Computed values

When Pb2BiNbO6 (P4/mmm) is calculated with GGA-PBEsol, the calculated Eg is 0.00 eV.
In the lab, Al0.5In0.5N (alloy, wurtzite, P63mc) shows an optical gap of 2.56 eV (film, sputtered on sapphire, degenerate n-type 10^20-10^21 cm-3, Burstein-Moss shifted). When InAlN2 (P3m1) (+1.5% uniaxial strain along [0001], other dimensions held) is calculated with HSE, the calculated Eg is 1.62 eV.
We ran GGA-PBEsol on Y3GaN (Pm-3m) (+0.8% uniaxial strain along [001]) and found that its calculated Eg is 0.00 eV.
When Ru2Al7 (P-31m) is calculated with HISS, the calculated Eg is 0.00 eV.
We ran B3LYP on HfSiC2 (Pmc2_1) (-1.2% biaxial strain in the (001) plane) and found that its calculated Eg is 1.28 eV.
When RuAg (P4/mmm) is calculated with rSCAN, the calculated Eg is 0.00 eV.
When ZrSi2O6 (P-31m) is calculated with OFR2, the calculated Eg is 3.85 eV.
In the lab, MgGeP2 (sphalerite, F-43m) shows a band gap of 2.0 eV. When chalcopyrite magnesium germanium diphosphide is calculated with DD-r²SCANH, the calculated Eg is 2.21 eV.